When ZnAl2GeN4 in Pmn21 is calculated with r2SCAN+rVV10, the energy of formation is -1.04 eV/atom.
We ran r2SCAN+rVV10 on hexagonal ThCl2 (thorium dichloride) in #194 and found that its theoretical band gap is 0.28 eV.
When monoclinic Bi2Si2O7 in #14 is calculated with r²SCAN, the density is 6.35 g/cm³, the energy above competing phases is 41 meV/atom and the cohesive energy is 5.30 eV/atom.
We ran r²SCAN on hexagonal LaPdPt3B in #191 and found that its bulk modulus is 175 GPa.
When tetragonal InGa3(NO2)4(NO3)16 in #82 is calculated with HSE06+D3, the volume is 13.3 Å³/atom.
When triclinic FeIrSb4C6O6F26 in #1 is calculated with r2SCAN+rVV10, the bulk modulus is 12 GPa.
When C at an interstitial site in tetragonal Hf3Pd12Zn in #123 is calculated with r²SCAN, the binding energy of one added C atom is -1.90 eV, the volume that one added C atom takes up is 8.4 Å³ and the change of the cell's net moment with one C atom added is 0.00 μB.
We ran r²SCAN on the (110) surface of Th4Ru7Sb6 in Im-3m and found that its surface energy is 1.43 J/m2.